Computed values

[LDA] Ag3In in P-3m1, -1.2% biaxial strain in the (0001) plane: lowest optical phonon at the zone centre (negative if imaginary) = 51.17 cm⁻¹
[bond-order (force field)] Cd3Se2Te in Cmc21: lowest optical phonon at the zone centre (negative if imaginary) = 48.46 cm⁻¹
[CHGNet 0.3.0 (machine-learned potential)] MgCuO2 in P3m1: lowest optical phonon at the zone centre (negative if imaginary) = 68.12 cm⁻¹
[PET-OMAD-S (machine-learned potential)] YSc2Al3N6 in P3m1: lowest optical phonon at the zone centre (negative if imaginary) = 93.67 cm⁻¹
[PBE] HfZrO4 in P-4m2, +0.5% biaxial strain in the (001) plane: lowest optical phonon at the zone centre (negative if imaginary) = 53.41 cm⁻¹
[MACE-MPA-0 (machine-learned potential)] BaPbSn2O6 in P4/mmm: lowest optical phonon at the zone centre (negative if imaginary) = -95.10 cm⁻¹
[PET-OMat-S (machine-learned potential)] GaN: lowest optical phonon at the zone centre (negative if imaginary) = 147.0 cm⁻¹
[MEAM (force field)] hcp Cu in P63/mmc, +1.6% biaxial strain in the (0001) plane, other dimensions held: lowest optical phonon at the zone centre (negative if imaginary) = 109.8 cm⁻¹
[EAM (force field)] TiW in Pm-3m, -2.4% uniaxial strain along [111]: lowest optical phonon at the zone centre (negative if imaginary) = 244.9 cm⁻¹
[PET-OMAD-S (machine-learned potential)] Ge3C in P-4m2: lowest optical phonon at the zone centre (negative if imaginary) = 61.92 cm⁻¹
[SevenNet-0+D3(BJ) (machine-learned potential)] W2SSeTe2 in P3m1, -3% biaxial strain in the (0001) plane: lowest optical phonon at the zone centre (negative if imaginary) = 15.32 cm⁻¹
[PET-OMat-S (machine-learned potential)] In2AlP3 in I-4m2: lowest optical phonon at the zone centre (negative if imaginary) = 66.24 cm⁻¹
[PBEsol] Sc2InGaS6 in Cm: lowest optical phonon at the zone centre (negative if imaginary) = 57.66 cm⁻¹
[PET-OMat-S (machine-learned potential)] TiMoN2 in R-3m: lowest optical phonon at the zone centre (negative if imaginary) = -122.7 cm⁻¹
[GFN1-xTB (tight binding)] Al4SbAs3 in P-43m, +1.5% biaxial strain in the (001) plane: lowest optical phonon at the zone centre (negative if imaginary) = 14.93 cm⁻¹
[SCAN] MgBe2P2 in P-3m1: lowest optical phonon at the zone centre (negative if imaginary) = 206.9 cm⁻¹